{"formula": "Fe2Rh5Si", "sg": "Pbam", "xc": "r2SCAN", "volume per atom [A^3/atom]": 13}
{"formula": "trigonal Li2Ti4O9", "sg": "P-3c1", "xc": "r²SCANh", "remark": "without LO-TO splitting", "highest phonon wavenumber at q = 0 (without LO–TO splitting) [cm^-1]": 866}
{"formula": "trigonal Ho2CF2", "sg": "P-3m1", "xc": "rev-vdW-DF2", "mass density [g/cc]": 8.77, "decomposition energy ΔE_d (compound minus competing phases) [meV atom⁻¹]": -91}
{"formula": "LiY2AlO", "sg": "P4/mmm", "xc": "r2SCAN", "Λ at κ_cum/κ_L = 0.5 (r2SCAN phonon BTE, 300 K) [nm]": 45.2, "four-phonon contribution to the total scattering rate of heat-carrying phonons at 300 K (BTE, r2SCAN) [%]": 7.6}
{"formula": "alpha-Al2O3", "sg": "R-3c", "xc": "PBE0", "magnetic moment [μ_B/atom]": 0.0}
{"formula": "(100) tetragonal Ag5Te4 surface", "sg": "I4/m", "xc": "r²SCAN+rVV10", "WF [eV]": 4.9}
{"formula": "(12-32) rhombohedral Y2Ti2Co15 surface", "sg": "R-3m", "xc": "r2SCAN", "surface energy σ [J/m^2]": 2.2}
{"formula": "rhombohedral ordered ScSe0.75S0.25", "sg": "R-3m", "xc": "r²SCAN, Reuss's bound at 300 K", "bulk modulus (Reuss bound) at 300 K calculated with r²SCAN [GPa]": 85.9}